Simulation summary

Crystal & Symmetry & Theory & Result \\
\hline
NaCuSe & P4/nmm & optB86b-vdW & density ρ 4.88 g/cm3; signed distance to the hull of all other phases (positive above) 35 meV atom⁻¹ \\
Na8P2Se & #71 & r²SCAN & density ρ 2.20 g/cm3; signed distance to the hull of all other phases (positive above) 35 meV atom⁻¹; cohesive energy (E_coh) 2.28 eV per atom \\